Calculated properties

DFT-HSE06 predicts that La on Ca's site in Sr6CaZr(BO3)6 (R-3) (remark: further charges may be stable) has an ε(0/1+) − E_v of 5.18 eV and an E_c − ε(0/1+) of 0.90 eV. DD-RSH-CAM predicts that a Li-on-Cd substitution (LiCd) in Zn3CdSe4 (Amm2) (remark: further charges may be stable) has an ε(1-/1+) − E_v of 0.24 eV and an E_c − ε(1-/1+) of 2.37 eV. r2SCAN with HSE06 band edges predicts that a Co-on-Y substitution (CoY) in YAM (Al2Y4O9) (site 4e at 0.28 0.09 0.81) has an ε(2-/1-) − E_v of 5.33 eV, an E_c − ε(2-/1-) of 0.80 eV, an ε(3-/2-) − E_v of 5.94 eV and an E_c − ε(3-/2-) of 0.19 eV. DFT-HSE06 gives a N-on-O substitution (NO) in ZrHf7O16 (P-1) (site 2i at 0.39 0.85 0.98) (remark: further charges may be stable) an ε(1+/3+) − E_v of 1.29 eV, an E_c − ε(1+/3+) of 4.29 eV, an ε(1-/1+) − E_v of 1.51 eV and an E_c − ε(1-/1+) of 4.08 eV. DFT-r2SCAN predicts that a missing B atom (VB) in c-BN (remark: v_B(-3) may not be converged) has an ε(3-/2-) − E_v of 3.01 eV. DD-RSH-CAM predicts that a missing O atom (VO) in PdB2O4 (I-42d) (site 8d at 0.25 0.25 0.12) (remark: further charges may be stable) has an ε(1+/2+) − E_v of 1.58 eV, an E_c − ε(1+/2+) of 3.26 eV, an ε(0/1+) − E_v of 4.50 eV and an E_c − ε(0/1+) of 0.34 eV. r2SCAN with HSE06 band edges gives a Pb-on-Bi substitution (PbBi) in In5Bi3S12 (C2/m) (site 4i at 0.45 0 0.29) an ε(1-/1+) − E_v of 0.14 eV and an E_c − ε(1-/1+) of 1.94 eV. DFT-HSE06 gives a La antisite on the Ba site (LaBa) in LaBa2SbO6 (R-3) an ε(1-/1+) − E_v of 4.34 eV and an E_c − ε(1-/1+) of 1.51 eV. r2SCAN with HSE06 band edges gives an Al-on-Zn substitution (AlZn) in defect chalcopyrite Ga2ZnSe4 (I-4) an ε(0/1+) − E_v of 2.49 eV and an E_c − ε(0/1+) of 0.03 eV. r2SCAN with HSE06 band edges gives Pb on Bi's site in Bi25GaO39 (P1) (site 1a at 0.25 0.07 0.58) (remark: further charges may be stable) an ε(0/2+) − E_v of 0.55 eV, an E_c − ε(0/2+) of 2.88 eV, an ε(1-/0) − E_v of 0.61 eV and an E_c − ε(1-/0) of 2.82 eV. DD-RSH-CAM predicts that the Au self-interstitial (Au_i) in GaAuS2 (Cc) has an ε(1-/1+) − E_v of 1.94 eV, an E_c − ε(1-/1+) of 0.66 eV, an ε(3-/1-) − E_v of 2.56 eV and an E_c − ε(3-/1-) of 0.04 eV. DD-RSH-CAM predicts that a Zn antisite on the Ti site (ZnTi) in ordered inverse spinel TiZn2O4 (remark: further charges may be stable) has an ε(1-/1+) − E_v of 1.59 eV, an E_c − ε(1-/1+) of 4.03 eV, an ε(2-/1-) − E_v of 1.66 eV and an E_c − ε(2-/1-) of 3.96 eV. DFT-HSE06 gives interstitial H in BaCa2Si3O9 (P-1) an ε(1-/1+) − E_v of 4.26 eV and an E_c − ε(1-/1+) of 2.25 eV. DFT-HSE06 gives a defect pair of a Ca-on-Zr substitution and a Ti-on-Zr substitution (CaZr–TiZr) in monoclinic ZrO2 (remark: the host may rearrange around Ca_Zr–Ti_Zr(0)) an ε(2-/0) − E_v of 1.34 eV and an E_c − ε(2-/0) of 3.87 eV. r2SCAN with HSE06 band edges predicts that Sc on Hf's site in cubic Hf3N4 (I-43d) has an ε(1-/0) − E_v of 0.01 eV and an E_c − ε(1-/0) of 1.94 eV. DD-RSH-CAM predicts that O vacancy in Ba4AgAuO6 (Cmcm) (site 8f at 0 0.27 0.61) (remark: further charges may be stable) has an ε(0/1+) − E_v of 1.52 eV and an E_c − ε(0/1+) of 2.42 eV.